Calculations on the (001) surface of monoclinic VTiSi₄ (#12) (film thickness 7.1 Å) with GAM (remark: doubtful: it includes the strain energy of another functional's geometry) yield a specific surface energy of 2.18 J/m².